We ran DFT (LDA) on TiAgCuGa (space group F-43m) and found that its mean density of states in a window of roughly ±0.4 eV centred on E_F is 0.603 states/eV per atom.

We ran hybrid DFT (HSE06) on a Zn3Ta(0001) slab (space group P6_3/mmc) (20.0 Å film) and found that its calculated E_g is 0.0 eV.

We ran TASK on the point defect Ga_Sn in Sn2Ni4Ca (space group I4/mcm) (1 in 8) and found that its mean density of states in a window of roughly ±0.4 eV centred on E_F is 0.601 states/eV per atom.

We ran rVV10 on Ge5Se6 (space group C2/m) and found that its mean density of states in a window of roughly ±0.4 eV centred on E_F is 0.422 states/eV per atom.

When BiBaS2F (space group P4/nmm) is calculated with PET-MAD-S 1.6+D3(BJ) (machine-learned potential), the formation enthalpy is -2.1 eV atom⁻¹.

When the (110) surface of YTi2Rh3 (space group P4/mmm) (8.7 Å film) is calculated with DFT (r2SCAN), the mean density of states in a window of roughly ±0.2 eV centred on E_F is 0.747 states/eV per atom.

When the neutral point defect v_Ca in CaSrRb2As2 (space group P-4m2) (24-atom cell, from the pure elements) is calculated with hybrid DFT (HSE06) (remark: doubtful: it includes the strain energy of another functional's geometry), the E_form is 3.9 eV.

We ran hybrid DFT (HSE06) on a half-Heusler PdZrGe(110) slab (8.6 Å film) and found that its EA is 3.6 eV.